Simulation summary

Calculations on the band of the twist of SiH2 bonded to Cl and Ge (one mode per cell) at the reacting site before the step SiH2Cl* → SiH* + HCl(g) (at two bonded surface atoms (Ge-SiH2Cl and Ge-H)) on otherwise H-terminated Si(110) (cell area 1.3 nm²) with rev-vdW-DF2 (remark: not checked against measurements) yield an infrared intensity (per cell, field normal to the surface) of 0.0 km/mol.

With PBEsol, we obtain for the band of the C-H stretch of CH2 bonded to C and N (the higher in wavenumber of 2 such; one mode per cell) at the reacting site after the step Ge-H* + Hf(NEtMe)4 → Ge-Hf(NEtMe)3* + HNEtMe on Ge(100)-(2×1), with one H on each dimer atom (1.3 nm² cell) (remark: not checked against measurements; the product may have lower forms; rough, from few k-points) an infrared intensity (per cell, summed over both in-plane directions) of 12 km/mol.

With r2SCAN+rVV10, we obtain for the band of the antisymmetric C-H stretch of CH3 bonded to C (6 modes per cell) at the reacting site after the step O-H* + Hf(NEtMe)4 → O-Hf(NEtMe)3* + HNEtMe on α-cristobalite SiO2(101) surface with 4.9 single silanol groups per nm² (cell area 1.6 nm²) (remark: not checked against measurements; the product may have lower forms) an infrared intensity (per cell, field normal to the surface) of 48 km/mol.

With r2SCAN+rVV10, we obtain for the band of the rock of NH2 bonded to Si (the 2nd highest in wavenumber of 3 such; one mode per cell) at the reacting site after the step N-H* + Hf(NMe2)4 → N-Hf(NMe2)3* + HNMe2 on β-Si3N4(0001) with 6.0 NH2 and 6.0 NH per nm² (1.5 nm² cell) (remark: not checked against measurements; the product may have lower forms; less sure, as it couples to atoms that were held) an infrared intensity (per cell, field normal to the surface) of 3.1 km/mol.

With PBEsol, we obtain for the band of the C-H stretch of CH3 bonded to N (the lower in wavenumber of 2 such; 2 modes per cell) at the reacting site before the step NMe2* + H* → HNMe2 (earlier: HNMe2 dissociates at a bond to H) on bare Ru(0001) surface (cell area 1.0 nm²) (remark: not checked against measurements) an infrared intensity (per cell, field normal to the surface) of 17 km/mol.

Calculations on the band of the Al-O stretch of OH bonded to two Al (mixed with the motion of the slab's own bonds; one mode per cell) at the reacting site after the step O-H* + SiMe2(NMe2)2 → O-SiMe2(NMe2)* + HNMe2 on hydroxyl-covered (0001) face of alpha-Al2O3 with 15.3 bridged OH groups/nm² (cell area 1.4 nm²) with r2SCAN+rVV10 (remark: not checked against measurements; the product may have lower forms; less sure, as it couples to atoms that were held) yield an infrared intensity (per cell, field normal to the surface) of 25 km/mol.

With rev-vdW-DF2, we obtain for the band of the Si-C stretch of CH3 bonded to Si (mixed with the rock of CH3 bonded to Si; 2 modes per cell) at the reacting site after the step O-H* + SiMe3(NMe2) → O-SiMe3* + HNMe2 on (0001) face of 4H-SiC with each surface silicon capped by a single OH group (cell area 1.0 nm²) (remark: not checked against measurements; an idealized termination; the product may have lower forms) an infrared intensity (per cell, field normal to the surface) of 0.2 km/mol.

With PBEsol, we obtain for the band of the antisymmetric Al-N stretch of NH bonded to three Al (mixed with the skeletal bend at NH bonded to three Al; one mode per cell) at the reacting site after the step N-H* + HfCl4 → N-HfCl3* + HCl on AlN(10-10) surface with each top-layer Al capped by one NH2 and each top-layer N by one H (cell area 0.9 nm²) (remark: not checked against measurements; the product may have lower forms; less sure, as it couples to atoms that were held) an infrared intensity (per cell, field normal to the surface) of 0.2 km/mol.